Simulation summary

HfZrO4 in Pc, La on Hf's site next to Y on Hf's site, an ordered alloy, in its lowest form at each charge | HSE06 (remark: the pair may not be bound; its two charges lie on unlike sites or axes; not checked against measurements) | CTL (0/-2) referenced to the valence band edge, cell volume changed hydrostatically by -1.5% 1.211 eV | CTL (0/-2) referenced to the valence band edge, cell volume changed hydrostatically by +1.5% 1.156 eV | defect level E(0/-2) − Ev, (001) biaxial strain of -2% 1.231 eV | defect level E(0/-2) − Ev, (001) biaxial strain of +2% 1.141 eV | ε(0/-2) − E_VBM under [100] uniaxial stress at -1% strain 1.150 eV | ε(0/-2) − E_VBM under [100] uniaxial stress at +1% strain 1.211 eV
α-quartz silicon dioxide in P3_221, gallium–tin defect pair (Ga(Si)–Sn(Si)), energetically preferred configuration in each charge state | HSE06 (remark: the pair may not be bound; the supercell may bias an open shell's anisotropy; not checked against measurements) | CTL (0/-1) referenced to the valence band edge, cell volume changed hydrostatically by -1.5% 1.562 eV | CTL (0/-1) referenced to the valence band edge, cell volume changed hydrostatically by +1.5% 1.533 eV | defect level E(0/-1) − Ev, (001) biaxial strain of -2% 1.601 eV | defect level E(0/-1) − Ev, (001) biaxial strain of +2% 1.488 eV | (0/-1) charge transition level above the VBM at -1% strain under uniaxial stress along [100], most favorable defect orientation 1.550 eV | (0/-1) charge transition level above the VBM at +1% strain under uniaxial stress along [100], most favorable defect orientation 1.516 eV